Sc<sub>5</sub>Si<sub>3</sub> (space group P6<sub>3</sub>/mcm, hexagonal), Y<sub>Sc</sub> center (15-fold site), on 1 of 30 sublattice sites | PBEsol | substitution energy: 0.2 eV
Ni<sub>5</sub>Co<sub>4</sub> (space group I4/mmm, tetragonal), (100)-oriented surface, 14.7 Å thick | PBEsol | total magnetic moment per atom: 1.1 μB per atom
AuMoV<sub>2</sub> (space group P4/mmm, tetragonal), Zn<sub>Au</sub> center, on 1 of 8 sublattice sites | HSE12s | density of states N(E) averaged over approximately E<sub>F</sub> ± 0.4 eV: 0.801 states/eV per atom
Nb5CrMn4 (space group P4/mmm), (110) surface, 8.6 Å film | HSEsol | density of states N(E) averaged over approximately E<sub>F</sub> ± 0.2 eV: 0.589 states/eV per atom | spin polarization near the Fermi level: -23.46 % | maximum spin magnetic moment on a single atom: 3.620 μ_B
TlTaSe3 (space group Pnma), (001) surface, 22.1 Å film | r2SCAN+D3(BJ)-ATM | specific surface energy: 0.2 J/m^2
NiCoSi<sub>2</sub> (space group P2<sub>1</sub>, monoclinic), (001)-oriented surface, 8.8 Å thick | PBEsol | vacuum work function: 4.8 eV
SnSr<sub>3</sub>Ge<sub>2</sub>F<sub>18</sub> (space group R32, rhombohedral) | RS-DDH | calculated electronic band gap: 11.5 eV
CoMg<sub>14</sub>Ge<sub>13</sub>O<sub>42</sub> (space group R3, rhombohedral) | LDA | maximum spin magnetic moment on a single atom: 3.107 μ_B
Cr5BSi3 (space group P63/mcm) | r2SCAN | density of states N(E) averaged over approximately E<sub>F</sub> ± 0.4 eV: 0.603 states/eV per atom | spin polarization near the Fermi level: 4.58 % | maximum spin magnetic moment on a single atom: 1.218 μ_B
Pd<sub>6</sub>Se<sub>7</sub>Cl (space group Pm, monoclinic), far configuration | revTPSS | density of states N(E) averaged over approximately E<sub>F</sub> ± 0.4 eV: 0.561 states/eV per atom
AlGa<sub>4</sub>Zn<sub>3</sub>Ca<sub>2</sub> (space group P-4m2, tetragonal) | HSEsol | density of states N(E) averaged over approximately E<sub>F</sub> ± 0.4 eV: 0.250 states/eV per atom
AlMo<sub>2</sub>Nb<sub>2</sub>C<sub>3</sub> (space group P6<sub>3</sub>/mmc, hexagonal) | PBEsol | density of states N(E) averaged over approximately E<sub>F</sub> ± 0.4 eV: 0.466 states/eV per atom
Ti3AlC2 (space group P63/mmc), As substituting for Al, 1 in 8 | PBEsol | density of states N(E) averaged over approximately E<sub>F</sub> ± 0.4 eV: 0.311 states/eV per atom
Cd<sub>2</sub>MgIr<sub>4</sub>Si (space group Amm2, orthorhombic) | r2SCAN | volume per atom: 15 Å³/atom
MoZr<sub>2</sub>HfC<sub>4</sub> (space group C2/m, monoclinic), (010)-oriented surface, 4.8 Å thick | HSE12 | vacuum work function: 3.6 eV
Cd<sub>2</sub>BeMgTe<sub>4</sub> (space group Cm, monoclinic) | OFR2 | hole effective mass (harmonic mean over directions): 0.298 mₑ